r2SCAN+rVV10 gives interstitial Mo (Mo_i) in cubic ordered Mg0.75Cd0.25Te [P-43m] (an ordered alloy) a net atomic charge of Mo from Bader analysis, defect charge state +3 of 0.91 e, a net atomic charge of Mo from Bader analysis, defect charge state +2 of 0.70 e, a net atomic charge of Mo from Bader analysis, defect charge state +1 of 0.40 e and a net atomic charge of Mo from Bader analysis, defect charge state 0 of 0.37 e.
DFT-r2SCAN gives interstitial Mo (Mo_i) in monoclinic ordered Sc0.125Al0.875N [Cm] (an ordered alloy) a net atomic charge of Mo from Bader analysis, defect charge state -3 of -0.74 e.